silicon (Si), rhenium interstitial defect, charge 0, spin 1/2, about D2 symmetry, nucleus: Si with 4 Si at 2.35 to 2.39 Å and 1 Re at 2.72 Å, 2.72 Å from the atom with the most spin, mean of 2 alike, the higher in axial coupling's size of 2 such; DD-PBE0 on HSE06 geometries (remark: rough, as it's sensitive to the k-mesh; the isotropic part lacks core polarization); isotropic part of the ²⁹Si hyperfine tensor 14.0 MHz; axial spin-dipolar term b of the ²⁹Si A-tensor (A∥ = a_iso + 2b) -0.49 MHz
β-Si3N4(0001) facet functionalized with F at 6.0/nm² and NH at 6.0/nm², ligand transfer F* + GeCl4 → Cl* + GeFCl3, which hands Cl to a top Si atom (originally bonded to 3 N and 1 F), 1.50 nm² cell; ωB97M-V//r2SCAN+rVV10 with a CCSD(T) cluster correction (remark: r2SCAN+rVV10 missed its lab check on barriers); activation energy from the adsorbed state 2.79 eV; saddle-point energy relative to the separated reactants 2.37 eV; reverse activation barrier relative to the adsorbed products 2.14 eV; overall barrier including desorption (largest rise from any state to a later one) 2.79 eV
the reaction Cu(dmap)2* + H* → Cu(dmap)* + Hdmap* on Al-terminated θ-CuAl2(001), Hdmap: 1-dimethylamino-2-propanol, dmap: 1-dimethylamino-2-propoxide; harmonic transition-state theory on RPBE//rev-vdW-DF2 (remark: a bond is so stretched that an adsorbate may be little more than its pieces); 200 °C forward rate constant per site at unit coverages, log10(k/s⁻¹) -0.1; 300 °C forward rate constant per site at unit coverages, log10(k/s⁻¹) 2.2; 400 °C forward rate constant per site at unit coverages, log10(k/s⁻¹) 3.8
calcium and titanium co-doped zinc blende Al0.67Sc0.33N, 4.17 at.% Ca and 4.17 at.% Ti on the cation sublattice, stress-free, one quasi-random Al28Sc16Ti2Ca2N48 cell; r2SCAN+rVV10; Ti effective coordination number 4.0; average bond length lav of Ti 1.932 angstrom; N effective coordination number 3.7; average bond length lav of N 1.961 angstrom